According to HSE06 on r²SCAN geometries, a Ga atom (with a share of the trapped electrons; neighbours O at 1.91, 1.91, 2.04 and 2.28 Å; nearest metal Ga at 2.46 Å; 4.2 Å from the defect) at interstitial H (charge -1; as a hydroxyl; nearest metals Zn at 2.4 Å, Ga at 2.4 Å, Ga at 2.4 Å, Zn at 2.5 Å and Ga at 2.6 Å) in amorphous Ga-Zn-O with Ga:Zn = 2:1 (remark: such values missed their lab check; a learned potential made the glass; metals trap two of the electrons; includes a lasting rearrangement of the glass) has a ⁷¹Ga quadrupole coupling constant (C_Q) of -25.6 MHz and an electric-field-gradient (EFG) asymmetry η of 0.51.
At the r²SCAN level, a Ga atom (bonded to 4 O; to 5 O without the defect; 2.16 Å from the defect) at an O vacancy holding one H (charge +1; as H on metal; the missing O was bonded to 3 Ga; nearest metals Ga at 1.8 Å, Ga at 1.9 Å, Ga at 2.2 Å, Ga at 3.6 Å and Ga at 3.8 Å) in amorphous In-Ga-O with In:Ga = 1:5 (remark: such values missed their lab check; a learned potential made the glass) shows a ⁷¹Ga quadrupole coupling constant (C_Q) of 12.1 MHz and an electric-field-gradient (EFG) asymmetry η of 0.49.
At the LAK on r²SCAN geometries level, a Ga atom (bonded to 4 O; to 5 O without the defect; 3.37 Å from the defect) at an O vacancy with one H 2.9 Å away (charge -1; as H on metal; the missing O was bonded to 3 Ga; the metals nearest to the vacant site are Ga at 1.6 Å, Ga at 1.6 Å, Ga at 2.1 Å, Ga at 3.4 Å and Ga at 3.4 Å) in amorphous Ga-Zn-O with Ga:Zn = 5:1 (remark: such values missed their lab check; a learned potential made the glass; metals trap two of the electrons) shows a ⁷¹Ga quadrupole coupling constant (C_Q) of 16.8 MHz.
According to LAK on r²SCAN geometries, a Ga atom (bonded to 4 O; 3.37 Å from the defect) at an O vacancy (charge 0; the missing O was bonded to 3 Ga; nearest metals Ga at 1.4 Å, Ga at 1.7 Å, Ga at 2.5 Å, Ga at 3.3 Å and Ga at 3.4 Å) in a-Ga2O3 (remark: such values missed their lab check; a learned potential made the glass) has a ⁷¹Ga quadrupole coupling constant (C_Q) of 20.5 MHz.
At the LAK on r²SCAN geometries level, a Ga atom (bonded to 4 O; 3.32 Å from the defect) at interstitial H (charge +1; as a hydroxyl; nearest metals Ga at 2.4 Å, In at 2.8 Å, Ga at 2.8 Å, Ga at 3.0 Å and In at 3.1 Å) in amorphous indium gallium zinc oxide with an atomic ratio of In:Ga:Zn = 1:4:1 (remark: such values missed their lab check; a learned potential made the glass) shows a ⁷¹Ga quadrupole coupling constant (C_Q) of 20.3 MHz.